With GGA-PBEsol, we obtain for polar o-ZrO2 co-doped on the cation sublattice with La (12.5%) and W (6.25%) (fully relaxed, one Zr26La4W2O64 SQS, uniform switching through the tetragonal P4_2/nmc structure) (remark: not checked against measurements; the tetragonal structure is distorted) a ΔE between final and initial polarization states, E_final − E_initial, with dopants kept on their original sites of -9.0 meV per formula unit and a ferroelectric polarization Ps along c, half of the total reversal 2P_s of 40.1 μC/cm2. Calculations on ZrO2:Er (Pca2₁, 6.25% cation-site substitution, 1.56% of O sites vacant for charge balance) ((001)-oriented film at +2% epitaxial strain, biaxial, one Zr30Er2O63 special quasirandom structure, uniform switching through the t-phase) with r²SCAN (remark: not checked against measurements; the tetragonal structure is no minimum here, so the path may pass by others) yield a ΔE between final and initial polarization states, E_final − E_initial, with dopants kept on their original sites of 10.8 meV per formula unit and a ferroelectric polarization Ps along c, half of the total reversal 2P_s of 38.6 μC/cm2.